At the ωB97X-D3(BJ) level, the transition state of the gas-phase protolysis CrO2Cl2 + HCOOH → CrO2(HCOO)Cl + HCl (singlet path) shows a H-Cl distance (forming bond) of 1.43 Å and a H-Cl Mayer bond order (forming bond) of 0.67.

At the ωB97X-V level, the gas-phase silylation TS for WOCl4 + SiH2Cl2 → WO(SiHCl2)Cl3 + HCl (on the singlet surface) shows a H-Cl distance (forming bond) of 1.61 Å and a H-Cl Mayer bond order (forming bond) of 0.39.

According to ωB97X-D3(BJ), the activated complex in the gas-phase protolytic reaction between SiCl4 and H2O that yields SiCl3OH and HCl (on the singlet surface) has a H-Cl distance (forming bond) of 1.67 Å and a H-Cl Mayer bond order (forming bond) of 0.40.

According to ωB97X-D3(BJ), the reactant complex of the gas-phase protolysis Al(CH3)2Cl + HCOOH → Al(HCOO)(CH3)2 + HCl (singlet) has a H-Cl distance (bond that the reaction forms) of 1.98 Å and a H-Cl Mayer bond order (bond that the reaction forms) of 0.20.

According to ωB97X-D3(BJ), the transition state of the gas-phase reaction SiCl3(CH2CH2CH3) + Si(OH)(NH2)3 → Si(NH2)3(OSiCl2(CH2CH2CH3)) + HCl (singlet path; second reactant: a molecular model of a silanol on nitride; surface modeled: silicon nitride) has a H-Cl distance (forming bond) of 1.80 Å and a H-Cl Mayer bond order (forming bond) of 0.31.

According to ωB97X-D3(BJ), the product complex for the gas-phase protonolysis reaction PtCl2(CO)2 + HCOOH → Pt(HCOO)Cl(CO)2 + HCl (multiplicity: singlet) has a H-Cl distance (bond that the reaction forms) of 1.31 Å and a H-Cl Mayer bond order (bond that the reaction forms) of 0.91.

According to ωB97X-D3(BJ), the reactant complex of the gas-phase protolysis HfCl4 + N2H4 → Hf(NH2NH)Cl3 + HCl (singlet) has a H-Cl distance (bond that the reaction forms) of 2.81 Å and a H-Cl Mayer bond order (bond that the reaction forms) of 0.00.

At the ωB97X-D3(BJ) level, an intermediate in the mechanism of Ir(SiH3)(CO)3 + HCl formation from IrCl(CO)3 + SiH4 by vapor-phase silylation (S = 0, its only reacting bonds being the original Ir–Cl and the newly formed Ir–Si) shows a H-Cl distance (bond that the reaction forms) of 2.80 Å and a H-Cl Mayer bond order (bond that the reaction forms) of 0.03.

At the ωB97X-D3(BJ) level, the TS of SiCl(CH3)3 + B(OH)(OSiH3)2 → Si(CH3)3(OB(OSiH3)2) + HCl (gas phase) (singlet path; second reactant: a molecular model of boron's hydroxyl; surface modeled: silica) shows a H-Cl distance (forming bond) of 1.96 Å and a H-Cl Mayer bond order (forming bond) of 0.18.

According to ωB97X-D3(BJ), the transition state of the gas-phase silylation RhCl3 + SiH4 → Rh(SiH3)Cl2 + HCl (triplet path) has a H-Cl distance (forming bond) of 1.84 Å and a H-Cl Mayer bond order (forming bond) of 0.25.

At the ωB97X-D3(BJ) level, the gas-phase silylation TS for TiCl4 + SiH4 → Ti(SiH3)Cl3 + HCl (on the singlet surface) shows a H-Cl distance (forming bond) of 1.42 Å and a H-Cl Mayer bond order (forming bond) of 0.60.

According to ωB97X-D3(BJ), the transition state for the protolysis reaction WCl5 + CH3CH(CH3)OH → W(CH3CH(CH3)O)Cl4 + HCl in the gas phase (along the doublet reaction coordinate) has a H-Cl distance (forming bond) of 1.45 Å and a H-Cl Mayer bond order (forming bond) of 0.65.

At the ωB97X-D3(BJ) level, the gas-phase silylation TS for InCl3 + SiH4 → In(SiH3)Cl2 + HCl (on the singlet surface) shows a H-Cl distance (forming bond) of 1.59 Å and a H-Cl Mayer bond order (forming bond) of 0.45.

At the ωB97X-D3(BJ) level, the initial complex formed by MoCl4 and SiH4 en route to Mo(SiH3)Cl3 and HCl via gas-phase silylation (spin triplet) shows a H-Cl distance (bond that the reaction forms) of 2.63 Å and a H-Cl Mayer bond order (bond that the reaction forms) of 0.00.

At the ωB97X-D3(BJ) level, the pre-reaction complex of the gas-phase protolysis WCl5 + HCOOH → W(HCOO)Cl4 + HCl (multiplicity: doublet) shows a H-Cl distance (bond that the reaction forms) of 2.00 Å and a H-Cl Mayer bond order (bond that the reaction forms) of 0.18.

At the ωB97X-D3(BJ) level, the transition state of the gas-phase reaction TiCl4 + C6H5OH → Ti(OC6H5)Cl3 + HCl (singlet path; second reactant: a molecular model of a phenolic hydroxyl; surface modeled: an oxidised carbon mask, or a resist) shows a H-Cl distance (forming bond) of 1.49 Å and a H-Cl Mayer bond order (forming bond) of 0.58.

According to ωB97X-D3(BJ), the reactant complex of the gas-phase reaction WCl5 + Si(NH2)4 → W(NHSi(NH2)3)Cl4 + HCl (doublet; second reactant: a molecular model of an amino group; surface modeled: silicon nitride) has a H-Cl distance (bond that the reaction forms) of 2.68 Å and a H-Cl Mayer bond order (bond that the reaction forms) of 0.00.

At the ωB97X-D3(BJ) level, the activated complex in the gas-phase protolytic reaction between ScCl3 and N2H4 that yields Sc(NH2NH)Cl2 and HCl (on the singlet surface) shows a H-Cl distance (forming bond) of 1.31 Å and a H-Cl Mayer bond order (forming bond) of 0.88.

At the ωB97X-D3(BJ) level, the gas-phase silylation TS for CrO2Cl2 + SiH4 → CrO2(SiH3)Cl + HCl (on the singlet surface) shows a H-Cl distance (forming bond) of 1.48 Å and a H-Cl Mayer bond order (forming bond) of 0.48.

According to ωB97X-D3(BJ), the gas-phase reaction MoOCl4 + Si(NH2)(OSiH3)3 → MoO(NHSi(OSiH3)3)Cl3 + HCl (second reactant: a molecular model of an amino group on oxide; surface modeled: silicon oxynitride) has a H-Cl distance (new bond in the second product) of 1.28 Å and a H-Cl Mayer bond order (new bond in the second product) of 0.99.

According to ωB97X-D3(BJ), the pre-reaction complex of the gas-phase protolysis TaCl5 + HCOOH → Ta(HCOO)Cl4 + HCl (multiplicity: singlet) has a H-Cl distance (bond that the reaction forms) of 2.08 Å and a H-Cl Mayer bond order (bond that the reaction forms) of 0.14.

According to ωB97X-D3(BJ), the initial complex formed by RhCl3 and SiH4 en route to Rh(SiH3)Cl2 and HCl via gas-phase silylation (multiplicity: singlet) has a H-Cl distance (bond that the reaction forms) of 2.52 Å and a H-Cl Mayer bond order (bond that the reaction forms) of 0.03.

According to ωB97X-D3(BJ), the gas-phase addition reaction of WO2Cl2 with HCl giving WO(OH)Cl3 has a H-Cl distance (broken bond, in the product) of 3.26 Å, a H-Cl Mayer bond order (broken bond, in the product) of 0.00, a W-Cl distance (new bond in the product) of 2.30 Å, a W-Cl Mayer bond order (new bond in the product) of 1.05, a H-O distance (new bond in the product) of 0.96 Å and a H-O Mayer bond order (new bond in the product) of 0.93.

At the ωB97X-D3(BJ) level, the activated complex in the gas-phase protolytic reaction between InCl3 and HCOOH that yields In(HCOO)Cl2 and HCl (on the singlet surface) shows a H-Cl distance (forming bond) of 1.31 Å and a H-Cl Mayer bond order (forming bond) of 0.89.

According to ωB97X-D3(BJ), the activated complex in the gas-phase protolytic reaction between WCl6 and HI that yields WCl5I and HCl (on the singlet surface) has a H-Cl distance (forming bond) of 1.72 Å and a H-Cl Mayer bond order (forming bond) of 0.27.

According to ωB97X-D3(BJ), the activated complex in the gas-phase protolytic reaction between SiCl4 and CH3OH that yields SiCl3OCH3 and HCl (on the singlet surface) has a H-Cl distance (forming bond) of 1.68 Å and a H-Cl Mayer bond order (forming bond) of 0.40.

At the ωB97X-D3(BJ) level, the reactant complex of the gas-phase protolysis MoOCl4 + (CH3)2NNH2 → MoO(CH3N(CH3)NH)Cl3 + HCl (singlet) shows a H-Cl distance (bond that the reaction forms) of 2.45 Å and a H-Cl Mayer bond order (bond that the reaction forms) of 0.04.

According to ωB97X-D3(BJ), the gas-phase silylation TS for TaCl5 + SiH4 → Ta(SiH3)Cl4 + HCl (on the singlet surface) has a H-Cl distance (forming bond) of 1.36 Å and a H-Cl Mayer bond order (forming bond) of 0.72.

At the ωB97X-D3(BJ) level, the saddle point for MoCl5 + Si(OH)2(OSiH3)2 → Mo(OSi(OH)(OSiH3)2)Cl4 + HCl on the gas-phase potential energy surface (doublet path; second reactant: a molecular model of a geminal silanol; surface modeled: silica) shows a H-Cl distance (forming bond) of 1.49 Å and a H-Cl Mayer bond order (forming bond) of 0.58.

According to ωB97X-D3(BJ), the reactant complex of the gas-phase protolysis MoOCl4 + HN(CH3)2 → MoO(N(CH3)2)Cl3 + HCl (multiplicity: singlet) has a H-Cl distance (bond that the reaction forms) of 2.71 Å and a H-Cl Mayer bond order (bond that the reaction forms) of 0.00.

According to ωB97X-D3(BJ), the reactant-complex minimum on the gas-phase potential energy surface for WCl5 + SiH(OSiH3)3 → W(Si(OSiH3)3)Cl4 + HCl (doublet; second reactant: a molecular model of a hydride; surface modeled: silica) has a H-Cl distance (bond that the reaction forms) of 2.87 Å and a H-Cl Mayer bond order (bond that the reaction forms) of 0.00.

According to ωB97X-D3(BJ), the reactant complex of the gas-phase addition Nb((CH3)3CN)(N(CH3)2)3 + HCl → Nb((CH3)3CNH)(N(CH3)2)3Cl (singlet) has a H-Cl distance (bond that the reaction breaks) of 1.35 Å, a H-Cl Mayer bond order (bond that the reaction breaks) of 0.82, a Nb-Cl distance (bond that the reaction forms) of 3.80 Å, a Nb-Cl Mayer bond order (bond that the reaction forms) of 0.11, a H-N distance (bond that the reaction forms) of 1.72 Å and a H-N Mayer bond order (bond that the reaction forms) of 0.09.